crystal	space group	system	functional	remark	result
ordered GaTe0.5Se0.5	No. 187	-	rev-vdW-DF2	doubtful	cell parameter along the c axis 16.37 angstrom
macedonite (O3PbTi)	-	Lu(Ti) defect, 1-in-8 replacement	DFT-r2SCAN	doubtful	cell parameter along the c axis 4.554 angstrom; atomic volume change ΔΩ/Ω0 2.408 %